Calculated properties

Ca2Cr2O5 [P4/mmm], on the lattice of Ca2Ti2O5
functional: PBEsol+DMFT
largest lasting moment of a d shell in the paramagnet: 2.843 μB
largest instantaneous moment of a d shell: 2.997 μB

Cr$_6$In$_6$P$_2$N [C2/m, monoclinic]
functional: PBEsol+DMFT
largest lasting moment of a d shell in the paramagnet: 3.134 μB
largest instantaneous moment of a d shell: 3.463 μB

SnNi2AuIn2 [Cmmm]
functional: PBEsol+DMFT
largest lasting moment of a d shell in the paramagnet: 0.063 μB
largest instantaneous moment of a d shell: 0.961 μB
mass enhancement of the quasiparticles: 1.199

VAu$_4$ [C2/m, monoclinic], +1% biaxial strain in the (100) plane
functional: PBEsol+DMFT
largest lasting moment of a d shell in the paramagnet: 2.825 μB
largest instantaneous moment of a d shell: 3.129 μB

ZrNbCoSi2 [I-4m2]
functional: PBEsol+DMFT
largest lasting moment of a d shell in the paramagnet: 0.684 μB
largest instantaneous moment of a d shell: 1.737 μB
mass enhancement of the quasiparticles: 1.593

Cu$_7$Co [I4/mmm, tetragonal]
functional: PBEsol+DMFT
largest lasting moment of a d shell in the paramagnet: 1.158 μB
largest instantaneous moment of a d shell: 1.653 μB
mass enhancement of the quasiparticles: 2.978

CoCu [P4/nmm, tetragonal], at 10 GPa
functional: PBEsol+DMFT
largest lasting moment of a d shell in the paramagnet: 0.807 μB
largest instantaneous moment of a d shell: 1.597 μB
mass enhancement of the quasiparticles: 2.296

Nb$_2$CSe$_2$ [R-3m, rhombohedral], -2% biaxial strain in the (0001) plane
functional: PBEsol+DMFT
largest lasting moment of a d shell in the paramagnet: 0.000 μB
largest instantaneous moment of a d shell: 1.669 μB
mass enhancement of the quasiparticles: 1.053

cesium trichlorovanadate(II) [P6$_3$/mmc, hexagonal]
functional: PBEsol+DMFT
largest lasting moment of a d shell in the paramagnet: 2.914 μB
largest instantaneous moment of a d shell: 3.005 μB

PdAgBr$_6$ [C2/m, monoclinic], +1.5% biaxial strain in the (001) plane
functional: PBEsol+DMFT
largest lasting moment of a d shell in the paramagnet: 0.034 μB
largest instantaneous moment of a d shell: 0.990 μB
mass enhancement of the quasiparticles: 1.004

LaRuCoSi$_2$ [I-4m2, tetragonal]
functional: PBEsol+DMFT
largest lasting moment of a d shell in the paramagnet: 0.092 μB
largest instantaneous moment of a d shell: 1.424 μB
mass enhancement of the quasiparticles: 1.135

Nb$_4$ZrC$_4$ [I4/m, tetragonal], on the lattice of Hf4ZrC4
functional: PBEsol+DMFT
largest lasting moment of a d shell in the paramagnet: 0.092 μB
largest instantaneous moment of a d shell: 1.669 μB
mass enhancement of the quasiparticles: 1.054

MoIr$_3$ [Cmcm, orthorhombic]
functional: PBEsol+DMFT
largest lasting moment of a d shell in the paramagnet: 0.078 μB
largest instantaneous moment of a d shell: 1.754 μB
mass enhancement of the quasiparticles: 1.033

CoRhAs$_2$ [P-3m1, trigonal]
functional: PBEsol+DMFT
largest lasting moment of a d shell in the paramagnet: 0.156 μB
largest instantaneous moment of a d shell: 1.375 μB
mass enhancement of the quasiparticles: 1.224

Co$_2$IrNi [P4/mmm, tetragonal]
functional: PBEsol+DMFT
largest lasting moment of a d shell in the paramagnet: 0.731 μB
largest instantaneous moment of a d shell: 1.618 μB
mass enhancement of the quasiparticles: 1.934

Sr$_2$HfNiO$_6$ [Fm-3m, cubic]
functional: PBEsol+DMFT
largest lasting moment of a d shell in the paramagnet: 0.000 μB
largest instantaneous moment of a d shell: 1.169 μB

Zr$_6$PdSe$_2$ [P-62m, hexagonal], at 5 GPa
functional: PBEsol+DMFT
largest lasting moment of a d shell in the paramagnet: 0.032 μB
largest instantaneous moment of a d shell: 0.898 μB
mass enhancement of the quasiparticles: 1.003

TaTi3O8 [R-3]
functional: PBEsol+DMFT
largest lasting moment of a d shell in the paramagnet: 0.266 μB
largest instantaneous moment of a d shell: 1.193 μB
mass enhancement of the quasiparticles: 1.366

Zr$_3$NiLiCuAl$_3$ [P-62c, hexagonal], at 6 GPa
functional: PBEsol+DMFT
largest lasting moment of a d shell in the paramagnet: 0.000 μB
largest instantaneous moment of a d shell: 0.995 μB
mass enhancement of the quasiparticles: 1.010

W3Cr3C2N4 [P3m1], on the lattice of Nb3Cr3C2N4
functional: PBEsol+DMFT
largest lasting moment of a d shell in the paramagnet: 2.770 μB
largest instantaneous moment of a d shell: 3.032 μB

MgNi$_5$Sn [P4/mmm, tetragonal], on the lattice of MgPd5Sn
functional: PBEsol+DMFT
largest lasting moment of a d shell in the paramagnet: 0.390 μB
largest instantaneous moment of a d shell: 1.017 μB
mass enhancement of the quasiparticles: 2.390

MnCo$_2$Cu$_4$Pt [Fmm2, orthorhombic]
functional: PBEsol+DMFT
largest lasting moment of a d shell in the paramagnet: 3.722 μB
largest instantaneous moment of a d shell: 3.839 μB

Sc$_2$Co$_3$Ir$_3$B$_4$ [P6/mmm, hexagonal], +1.12% shear strain between [1-100] and [0001]
functional: PBEsol+DMFT
largest lasting moment of a d shell in the paramagnet: 0.274 μB
largest instantaneous moment of a d shell: 1.427 μB
mass enhancement of the quasiparticles: 1.320

Pd$_7$Cu [Fm-3m, cubic]
functional: PBEsol+DMFT
largest lasting moment of a d shell in the paramagnet: 0.117 μB
largest instantaneous moment of a d shell: 0.709 μB
mass enhancement of the quasiparticles: 1.204

Zr$_3$IrPdIn$_3$ [P-6, hexagonal]
functional: PBEsol+DMFT
largest lasting moment of a d shell in the paramagnet: 0.011 μB
largest instantaneous moment of a d shell: 0.792 μB
mass enhancement of the quasiparticles: 1.003

NaPbMnH6 [F-43m]
functional: PBEsol+DMFT
largest lasting moment of a d shell in the paramagnet: 2.144 μB
largest instantaneous moment of a d shell: 2.517 μB

Co$_3$AgRu$_3$ [I4mm, tetragonal]
functional: PBEsol+DMFT
largest lasting moment of a d shell in the paramagnet: 1.002 μB
largest instantaneous moment of a d shell: 1.671 μB
mass enhancement of the quasiparticles: 2.109

Ti$_5$VSn$_2$O$_2$ [Amm2, orthorhombic], at 3 GPa
functional: PBEsol+DMFT
largest lasting moment of a d shell in the paramagnet: 0.463 μB
largest instantaneous moment of a d shell: 1.963 μB
mass enhancement of the quasiparticles: 1.338

CaCo5 [P6/mmm], +1.2% shear strain between [11-20] and [1-100]
functional: PBEsol+DMFT
largest lasting moment of a d shell in the paramagnet: 0.933 μB
largest instantaneous moment of a d shell: 1.597 μB
mass enhancement of the quasiparticles: 2.657

W$_3$MoSi$_2$ [Fmm2, orthorhombic]
functional: PBEsol+DMFT
largest lasting moment of a d shell in the paramagnet: 0.080 μB
largest instantaneous moment of a d shell: 1.745 μB
mass enhancement of the quasiparticles: 1.033

CoPtCu$_3$Al$_3$ [P4mm, tetragonal], on the lattice of CoPtNi3Al3
functional: PBEsol+DMFT
largest lasting moment of a d shell in the paramagnet: 0.259 μB
largest instantaneous moment of a d shell: 1.306 μB
mass enhancement of the quasiparticles: 1.318

Fe$_2$S$_3$N [Cc, monoclinic]
functional: PBEsol+DMFT
largest lasting moment of a d shell in the paramagnet: 0.332 μB
largest instantaneous moment of a d shell: 1.553 μB
mass enhancement of the quasiparticles: 1.531